Calculated properties

OFR2 gives a neutral Al_Ga center in Co3GaAl3 (space group #166) (relative to the pure elements, supercell of 28 atoms) (remark: doubtful: it includes the strain energy of another functional's geometry) a formation energy of -0.26 eV.

DFT-r2SCAN gives the (111) face of Cu3Au-type PtCu3 (film 8.5 angstroms in thickness) a surface energy per unit area of 1.61 J m-2.

DFT-PBEsol predicts that ordered K2.5Rb0.5AuBr2 (space group #5) has an atomic volume of 36.3 Å^3/atom.

DFT-PBEsol gives a Mg_Li center in Li2CaZrAs4 (space group #99) (25% Mg doping) a density of states within about 0.4 eV of the Fermi energy of 0.257 states/eV per atom.

DFT-r2SCAN predicts that the (11-20) face of La2Zr3Zn2 (space group #160) (film 12.7 angstroms in thickness) has a calculated VBM–CBM gap of 0.00 eV.

MACE-MPA-0 (machine-learned potential) gives a neutral V_Nb center in NbNi2 (space group #139) (nickel-rich, 27 atoms/cell) a formation energy of 2.43 eV.

SOGGA predicts that the (001) face of WAl (space group #129) (film 11.6 angstroms in thickness) has a work function Φ of 3.68 eV.

DFT-PBEsol predicts that Ba3Sr2CaPd3Ag3 (space group C2) has an atomic volume of 29.1 Å^3/atom.

DFT (LDA) gives a Se_P center (next to 1 Al and 3 In) in ordered In0.25Al0.75P0.5As0.5 (space group #156) (substitution level 1/18) (remark: doubtful: the moment doesn't fit the electron count, so bands are partly filled on this k-mesh) a total magnetic moment per cell of 0.540 Bohr magnetons and a maximum spin magnetic moment on a single atom of 0.007 Bohr magnetons.

BEEF-vdW gives Ag substituting for Cu (7-fold site) in SrCu3Ge2 (space group P63/mmc) (1 in 18) a density of states within about 0.4 eV of the Fermi energy of 0.392 states/eV per atom.

GFN1-xTB (tight binding) predicts that a Te_S center in NbWSSe3 (space group #31) (substitution level 1/4) has a density of states within about 0.4 eV of the Fermi energy of 0.595 states/eV per atom.

DFT-PBEsol predicts that a Sb_S center (site 1 of 2) in a sheet of ZrS2Br2 (8.33% Sb doping) (remark: doubtful) has an electron affinity χ of 5.04 eV.

DFT-PBEsol gives the (001) face of Cr2As (space group #129) (film 18.7 angstroms in thickness) (remark: doubtful) an average nearest-neighbor distance of 2.440 Å, a geometric slab thickness excluding atomic radii of 16.31 Å and a closest atom–atom distance of 2.384 Å.

DFT-r2SCAN predicts that a neutral Ca_Mg center (next to 2 Ca, 3 In and 5 Mg) in Ca3Mg7In4 (space group #2) (relative to the pure elements, supercell of 28 atoms) has a formation energy of 0.26 eV.

DFT-PBEsol predicts that BaCoSi (space group #129) has a density of states within about 0.2 eV of the Fermi energy of 0.719 states/eV per atom, a spin polarisation in the vicinity of the Fermi level of -9.19 %, a Hill shear modulus of 17.33 GPa, an aggregate Young's modulus Y (VRH) of 43.37 GPa, a c11 of 96.23 GPa and a c12 of 19.62 GPa.

DFT-r2SCAN predicts that a Bi_Sn center in ZnAl2SnN4 (space group #6) (substitution level 1/4) has a total magnetic moment per cell of 1 Bohr magnetons and a maximum spin magnetic moment on a single atom of 0.312 Bohr magnetons.